[HLE16] ordered In₀.₆Al₀.₄As₀.₈Sb₀.₂(100) slab in Imm2, 8.5 Å thick: conduction band minimum below the vacuum level = 4.7 eV
[hybrid DFT (HSE06)] MgZrO₃(112̄0) slab in R3̄, 10.7 Å thick: conduction band minimum below the vacuum level = 2.3 eV